Calculated properties

When NaScBi2O6 (R3, #146) (biaxially strained by +3% in the (0001) plane, cell otherwise fixed) is calculated with DFT (r2SCAN), the lowest Γ-point phonon frequency excluding acoustic modes (imaginary reported as negative) is 91.71 cm⁻¹.
We ran DFT-PBEsol on TiCu2 (P6/mmm, #191) and found that its lowest Γ-point phonon frequency excluding acoustic modes (imaginary reported as negative) is 80.67 cm⁻¹, its phonon contribution to the basal-plane electrical resistivity at room temperature is 28.27 μΩ-cm, its phonon-induced electrical resistivity in the c direction at room temperature is 16.07 μΩ-cm, its total EPC strength λ is 0.516 and its electron MFP at room temperature is 4.241 nm.
We ran DFT-PBEsol on HfFe4Pd (F-43m, #216) (+4.5% shear deformation between [110] and [001]) and found that its lowest Γ-point phonon frequency excluding acoustic modes (imaginary reported as negative) is 131.0 cm⁻¹.
When Ba3FeBi2O9 (P-3m1, #164) is calculated with DFT (r2SCAN), the lowest Γ-point phonon frequency excluding acoustic modes (imaginary reported as negative) is 73.43 cm⁻¹.
When AuCd-type MoPt (+0.5% [001] uniaxial strain) is calculated with MEAM (force field), the lowest Γ-point phonon frequency excluding acoustic modes (imaginary reported as negative) is 77.56 cm⁻¹.
When Rb2Na2MgZn3As4 (Fmm2, #42) is calculated with PET-OMat-S+D3(BJ) (machine-learned potential), the lowest Γ-point phonon frequency excluding acoustic modes (imaginary reported as negative) is 68.52 cm⁻¹.
When Ba2ScBiO6 (R-3, #148) is calculated with MACE-MPA-0+D3(BJ) (machine-learned potential), the lowest Γ-point phonon frequency excluding acoustic modes (imaginary reported as negative) is 15.92 cm⁻¹.
We ran DFT (r2SCAN) on ScCu2GaO4 (P-3m1) and found that its lowest Γ-point phonon frequency excluding acoustic modes (imaginary reported as negative) is 50.67 cm⁻¹, its Tr(κ_L)/3 at room temperature is 18.11 W m⁻¹ K⁻¹, its κ_L perpendicular to c at room temperature is 14.51 W m⁻¹ K⁻¹, its lattice thermal conductivity in the c direction at room temperature is 25.32 W m⁻¹ K⁻¹ and its mean κ_lat of the monoisotopic crystal at room temperature is 18.43 W m⁻¹ K⁻¹.
We ran PET-MAD-S 1.6 (machine-learned potential) on CdZrZn2 (P4/mmm, #123) (remark: doubtful: it relaxed to a cell whose proportions differ from the given one's by over 8%) and found that its lowest Γ-point phonon frequency excluding acoustic modes (imaginary reported as negative) is 92.88 cm⁻¹.
We ran PET-MAD-S 1.6+D3(BJ) (machine-learned potential) on La2YAlO6 (R-3, #148) and found that its lowest Γ-point phonon frequency excluding acoustic modes (imaginary reported as negative) is 76.03 cm⁻¹, its Tr(κ_L)/3 at room temperature is 1.851 W m⁻¹ K⁻¹, its κ_L perpendicular to c at room temperature is 1.905 W m⁻¹ K⁻¹, its lattice thermal conductivity in the c direction at room temperature is 1.741 W m⁻¹ K⁻¹ and its mean κ_lat of the monoisotopic crystal at room temperature is 1.851 W m⁻¹ K⁻¹.
We ran r2SCAN+D3(BJ)-ATM on strontium carbonate (R3m, #160) (+2% uniaxial deformation along [1-100], cell otherwise fixed) and found that its lowest Γ-point phonon frequency excluding acoustic modes (imaginary reported as negative) is 134.6 cm⁻¹, its one-third of the trace of the high-frequency dielectric tensor is 2.716 and its static refractive index n(0) averaged over directions is 1.648. In the lab, unstrained SrCO3 (aragonite type, Pnma) shows a refractive index of 1.62 (average over the principal directions).
When B2 RhAl (Pm-3m) (+2% uniaxial strain along [110]) is calculated with PET-OMat-S (machine-learned potential), the lowest Γ-point phonon frequency excluding acoustic modes (imaginary reported as negative) is 249.1 cm⁻¹.
When Ni3SnN (Pm-3m) (+3% biaxial strain in the (111) plane, other dimensions held) is calculated with HISS, the lowest Γ-point phonon frequency excluding acoustic modes (imaginary reported as negative) is 62.52 cm⁻¹.
When HfTaNbC3 (Imm2, #44) (-0.5% [100] uniaxial strain) is calculated with DFT-PBEsol, the lowest Γ-point phonon frequency excluding acoustic modes (imaginary reported as negative) is 142.3 cm⁻¹.
When Ba2NbS2Se2 (I4/mmm, #139) is calculated with DFT-PBEsol, the lowest Γ-point phonon frequency excluding acoustic modes (imaginary reported as negative) is 60.51 cm⁻¹, the phonon contribution to the basal-plane electrical resistivity at room temperature is 71.10 μΩ-cm, the phonon-induced electrical resistivity in the c direction at room temperature is 113.5 μΩ-cm, the total EPC strength λ is 0.372 and the electron MFP at room temperature is 4.007 nm.
We ran DFT (r2SCAN) on B2Al4AsSb5 (P3m1, #156) (+6.75% shear deformation between [0001] and [1-100]) and found that its lowest Γ-point phonon frequency excluding acoustic modes (imaginary reported as negative) is 33.26 cm⁻¹.